BeMg3Se4 (I-42m); DFT-r2SCAN; hole effective mass mh* harmonically averaged over directions: 0.524 mₑ
Al3AgSb2Te2 (P-4m2); DFT-PBEsol; hole effective mass mh* harmonically averaged over directions: 0.205 mₑ; Voigt–Reuss–Hill shear modulus: 21.49 GPa; Young's modulus (Voigt–Reuss–Hill average): 56.61 GPa; elastic stiffness constant C11: 86.46 GPa; elastic stiffness constant C12: 26.50 GPa
Cd2HgSnS4 (Pmm2); DFT-r2SCAN; hole effective mass mh* harmonically averaged over directions: 1.272 mₑ
SnSiSSe3 (P3m1); optB88-vdW; hole effective mass mh* harmonically averaged over directions: 0.597 mₑ
Zn2SnBe2Se5 (Imm2); mBJ; hole effective mass mh* harmonically averaged over directions: 0.819 mₑ
Li3LuSc2Te6 (P-31m); rMS-RPBEl; hole effective mass mh* harmonically averaged over directions: 0.299 mₑ; energy of mixing ΔE_mix (reference states: LiLuTe2 and LiScTe2, both in space group P-3m1): 1.985 meV atom⁻¹
VSrP2O8 (C2/m); DFT-HSE06 (remark: doubtful); hole effective mass mh* harmonically averaged over directions: 2.710 mₑ
AuAg3Te2 (R32); DFT-r2SCAN; hole effective mass mh* harmonically averaged over directions: 0.809 mₑ
Zn2HgMg3S2Se4 (P1); r2SCAN+D4 (remark: doubtful); hole effective mass mh* harmonically averaged over directions: 0.447 mₑ
ScGe2SbSe2S3 (Cm); DFT-r2SCAN (remark: doubtful); hole effective mass mh* harmonically averaged over directions: 0.203 mₑ
potassium hexafluorotantalate (KTaF6) (R-3m); DFT-r2SCAN; hole effective mass mh* harmonically averaged over directions: 3.607 mₑ; relative total energy (R-3 phase taken as zero): -7.45 meV atom⁻¹
AlInAu2S2Se2 (P1); DFT-PBEsol (remark: doubtful); hole effective mass mh* harmonically averaged over directions: 1.065 mₑ
AuAlS2 (C2/c); TASK; hole effective mass mh* harmonically averaged over directions: 0.484 mₑ
LaBiO2Cl2 (P4mm); r2SCAN-L (remark: doubtful); hole effective mass mh* harmonically averaged over directions: 1.874 mₑ
Pb6SiO8 (F-43m); WC; hole effective mass mh* harmonically averaged over directions: 2.013 mₑ
La4SeS3Cl4 (Pm); DFT-PBEsol; hole effective mass mh* harmonically averaged over directions: 0.696 mₑ; Voigt–Reuss–Hill shear modulus: 32.40 GPa; Young's modulus (Voigt–Reuss–Hill average): 84.42 GPa; highest Γ-point phonon frequency of the simulation cell: 262.8 1/cm; energy of mixing ΔE_mix (reference states: LaSeCl and LaSCl, both in space group Pnma): 3.181 meV atom⁻¹; isotropic Poisson ratio (VRH): 0.303
Mg7CaO8 (P3m1); DFT-r2SCAN; hole effective mass mh* harmonically averaged over directions: 1.339 mₑ; Voigt–Reuss–Hill shear modulus: 38.91 GPa; Young's modulus (Voigt–Reuss–Hill average): 104.4 GPa; elastic stiffness constant C11: 183.2 GPa; elastic stiffness constant C12: 103.0 GPa
Rb2LaBiTeS3 (Pm); DFT-PBEsol (remark: doubtful); hole effective mass mh* harmonically averaged over directions: 1.143 mₑ
HgPO2I (P21/m); r2SCAN+rVV10 (remark: doubtful); hole effective mass mh* harmonically averaged over directions: 1.177 mₑ
HgMgSi2Sb4 (I-4); DFT-r2SCAN; hole effective mass mh* harmonically averaged over directions: 0.125 mₑ
ordered Sc0.8In0.2N (I4/m); DFT-PBEsol; hole effective mass mh* harmonically averaged over directions: 0.433 mₑ; Voigt–Reuss–Hill shear modulus: 141.7 GPa; Young's modulus (Voigt–Reuss–Hill average): 345.5 GPa; elastic stiffness constant C11: 379.8 GPa; elastic stiffness constant C12: 113.3 GPa
Cs2SrMnI4Br2 (I4/mmm); DFT (LDA); hole effective mass mh* harmonically averaged over directions: 0.854 mₑ; largest atomic spin magnetic moment: 4.311 μ_B
BaSb2O4 (R-3m); r2SCAN+D3(BJ); hole effective mass mh* harmonically averaged over directions: 1.604 mₑ
Mg3Se2Te (Imm2); DFT-r2SCAN; hole effective mass mh* harmonically averaged over directions: 0.747 mₑ
Cu2LuLaO2Te2 (P4mm); DFT-r2SCAN; hole effective mass mh* harmonically averaged over directions: 0.425 mₑ
MgAuLaSb2 (P3m1); DFT-HSE06 (remark: doubtful: the gap is so narrow that the bands may be inverted); hole effective mass mh* harmonically averaged over directions: 0.100 mₑ
MgLi2SnSe4 (I-4); DFT-HSE06; hole effective mass mh* harmonically averaged over directions: 0.600 mₑ
Sr2Sn4Te5S (C2/m); DFT-r2SCAN; hole effective mass mh* harmonically averaged over directions: 0.114 mₑ; highest Γ-point phonon frequency of the simulation cell: 222.7 1/cm
ordered Cd0.8Zn0.2S (I-4m2); DFT (LDA); hole effective mass mh* harmonically averaged over directions: 0.279 mₑ
In3Ga2As5 (Imm2); mBJ; hole effective mass mh* harmonically averaged over directions: 0.138 mₑ
HgCdMgS3 (Imm2); rMGGAC; hole effective mass mh* harmonically averaged over directions: 0.518 mₑ
Al2AgS3I (Cm); DFT (LDA) (remark: doubtful); hole effective mass mh* harmonically averaged over directions: 0.953 mₑ